Computed values

[rev-vdW-DF2] GePb2C3 (P3m1, No. 156): volume = 15.7 Å3/atom